| crystal | space group | functional | HSE06 ionization potential [eV] | hybrid-functional (HSE06) electron affinity at the most stable facet [eV] |
|---|---|---|---|---|
| CdGaSbTe (11$\bar{2}$0) | No. 160 | HSE06, as a correction to r2SCAN+rVV10 | 5.08 | 4.21 |